HSE06 hybrid DFT predicts that CsInZr2O6 (cesium indium zirconium oxide) (Immm) has a calculated VBM–CBM gap of 5.39 eV.
r2SCAN+rVV10 predicts that an intermetallic Sc2RuAl(110) slab (Fm-3m) has an electron work function of 3.87 eV.
PBEsol rigid separation gives the 2.5 nm HfO2 film on 0.5 nm SiO2 with a top electrode of TiN, 2 N in the oxygen atomic layer and 2 Sc in the contact layer a work of separation of 6.96 J m⁻².
HSE06 hybrid DFT predicts that BaSrMg4Sb4 (barium strontium magnesium antimonide) (P-3m1) has a calculated VBM–CBM gap of 1.39 eV.
r2SCAN meta-GGA gives intermetallic PrScPt (I4/mmm) a volume per atom of 24.4 Å3/atom.
rev-vdW-DF2 gives Pb7PdI16 (lead palladium iodide) (P-1) (no spin) a heat of formation of -0.56 eV/atom.
r2SCAN meta-GGA predicts that CeFe2Si2 (cerium iron silicide) (I4/mmm) has a maximum magnetic moment on an individual atom of 2.70 μ_B, a magnetization of 0.84 T, an abs(P(EF)) of 49 % and an E(lowest non-FM order) − E(FM) of 17 meV per magnetic atom.
the study of a defect (r2SCAN+rVV10, against HSE06's band edges) predicts that the hydrogen interstitial (H_i) in Ba1 P1 Te3 (P2_1/c) has a defect formation energy at mid-gap under the most favorable growth conditions of 1.74 eV.
Our DFT code (PBEsol) gives HfO2: the (−111) surface of monoclinic HfO2 with 3 F, 1 O and 2 H added, structure 58b3e0 an energy relative to the starting structure of -0.78 eV.
DD-r2SCANH predicts that magnesia (MgO) (Fm-3m) has a smallest vertical gap relative to the band gap Eg, both from DD-r2SCANH of 0.00 eV.
r2SCAN meta-GGA predicts that Li3AgTe2 (lithium silver telluride) (Cmcm) has a volume per atom of 23.4 Å3/atom.
HSE06 hybrid DFT predicts that K2 O6 Sb1 Ta1 (Fm-3m) has a calculated VBM–CBM gap of 4.41 eV.
r2SCAN meta-GGA predicts that B2 C2 Ca1 (I4/mcm) has a heat of formation of -0.43 eV/atom.
r2SCAN+rVV10 gives hafnium ditelluride (HfTe2) (P6_3mc) a heat of formation of -0.97 eV/atom.
Our DFT code (r2SCAN) predicts that a 4H-SiC crystal grown in hydrogen (10^−1 bar, 1950 °C, anion share 0.5) with Al incorporated at 10^17.5 cm⁻³ (remark: hydrogen from H2 or its compound with the anion, whichever gives it the lower chemical potential) has a log10 of the hole concentration in cm⁻³ of 17.09, a log10 of the compensating charge density in cm⁻³ of 13.42, a log10 dopant solubility [cm^-3] of 20.34 and a solute supersaturation Δμ of -1.90 eV.
r2SCAN meta-GGA predicts that orthorhombic zirconium molybdate has a r2SCAN high-frequency relative permittivity of 3.46.
golden-rule ionisation rates on PBE orbitals with energies matched to HSE06 predicts that a GaInP2 layer with thickness d = 0.95 µm and doping N = 3·10¹⁶ cm⁻³ has an electron ionisation threshold energy of 3.40 eV.
r2SCAN meta-GGA gives a rhombohedral samarium orthoaluminate(10-14) slab (remark: 4f levels left out) an E_vac − E_VBM of 6.70 eV.
DFT (PBEsol) gives Cr3TcRu5Ge3 (chromium technetium ruthenium germanide) (P3m1) a crystal density of 10.34 g/cm³ and a Fermi-level density of states of 0.62 per eV per atom.
r2SCAN meta-GGA gives the (100) surface of metallic lead (Pb) (Fm-3m) an electron work function of 3.90 eV. When it is measured, the work function is 4.01 eV ((100) face).
r2SCAN meta-GGA predicts that the (210) surface of YPd2Bi (Fm-3m) has a surface energy σ of 1.02 J m⁻².
r2SCAN meta-GGA gives ScIr2B2 (scandium iridium boride) (Fddd) a net magnetization of 0.00 μB/atom.
Our DFT code (PBEsol) predicts that Al2O3: α-Al2O3 with 2 C, 1 O and 1 Si added, and 3 Al removed, in charge state +1, structure a51dac has an energy relative to the starting structure of -8.75 eV.
VASP (PBEsol) predicts that SnSe doped with lithium (10^19.6 cm⁻³) and germanium (10^20.3 cm⁻³) at a growth temperature of 450 °C and an anion share of 1 has a log10 of the hole concentration in cm⁻³ of 20.04, a log10 of the compensating charge density in cm⁻³ of 13.71, a log10 dopant solubility [cm^-3] of 20.36 and a solute supersaturation Δμ of -0.190 eV.
VASP (PBEsol with hybrid band edges) gives GaP with 10% InP, doped with 10^19.1 cm⁻³ Be, grown at 1000 °C with anion share 0.45 (remark: in holes, at the solubility limit) a doping limit in cm⁻³ (log10) of 19.33.
r2SCAN meta-GGA gives U2NiC2 (uranium nickel carbide) (I4/mmm) a net magnetization of 0.00 μB/atom.
HSE06 hybrid DFT gives B4AsP3 (I-42m) a calculated VBM–CBM gap of 1.90 eV.
r2SCAN+rVV10 predicts that TlCuBeSe2 (Pmc21) has a heat of formation of -0.42 eV/atom.
r2SCAN meta-GGA gives Sr2Pd6Sb (strontium palladium antimonide) (C2/m) a crystal density of 8.57 g/cm³, a formation energy with respect to competing phases of 32 meV atom⁻¹, a cohesive energy of 4.02 eV/atom and a Fermi-level density of states of 0.51 per eV per atom.
DFT (PBEsol) gives NbN on nitride planes Al·Al·Al·Al·Al·Al·Al on GaN at +0% strain (remark: planes in order from the GaN) a sheet carrier density of 14.9 10¹²/cm², a mean barrier height ⟨ΦB⟩ of 1.47 eV, a minimum nitride-plane buckling of 0.57 angstrom, a depth of the two-dimensional electron system (2DES) of 12.7 angstrom and a subband energy separation of 0.321 eV.
DFT (PBEsol) predicts that RhPtSb (rhodium platinum antimonide) (Pnma) has a heat of formation of -0.28 eV/atom.
r2SCAN meta-GGA gives defect chalcopyrite CdAl2S4 (I-4) a net magnetization of 0.00 μB/atom.